DFT results

When an extra F atom in amorphous Ti47N33O20 (in one cell, at the highest saddle of the easiest endless path, with nearby atoms Ti 1.93, Ti 1.98, Ti 2.41 Å away, without zero-point energy) is calculated with PBEsol on rescaled r²SCAN geometries (remark: not checked against measurements; a site's energy may be too low, if the glass itself settled; a most stable site has a host atom moved to another place, and a lower one may have been missed; for H in metallic glasses such barriers are mostly above the measured ones; a learned potential made the glass), the E_a,diff is 2.41 eV.